Computed values

Task: estimate the DFT (PBEsol) result for amorphous-phase Ru₈₀N₂₀ (melt-quenched) (remark: a learned potential made the glass).
Answer: volumetric mass density 11.1 g cm⁻³

Q: What does r2SCAN+rVV10 give for the tetragonal (P42/nmc) phase of Hf₀.₅Zr₀.₅O₂ doped with Lu on 6.25% of cation sites, with 1.56% of the O sites vacant for charge compensation (clamped to the polar phase's (001) plane at -2% biaxial strain, in its own lowest orientation, one quasi-random Hf15Zr15Lu2O63 cell)?
A: The crystal density is 8.599 g cm⁻³ and the effective phonon frequency of the polar modes is 235 cm^-1.

Task: estimate the r2SCAN+rVV10 result for polar orthorhombic Hf₀.₅Zr₀.₅O₂ (space group 29) with cation-site Ba at 3.12% and compensating O vacancies on 1.56% of the O sublattice ((001) film at +1% biaxial strain, one quasi-random Zr16Hf15BaO63 cell).
Answer: crystal density 7.990 g cm⁻³ and effective phonon frequency of the polar modes 291 cm^-1

Q: What does DFT (PBEsol) give for randomly distributed substitutional Sc on Si sites in orthorhombic scandium monosilicide [Cmcm] (6.2 per 100 lattice sites, or 12% of the Si sites)?
A: The crystal density is 3.39 g cm⁻³ and the volume change relative to the perfect crystal with the same number of lattice sites (uncertainty at least 0.5 percentage points) is 4.1 %.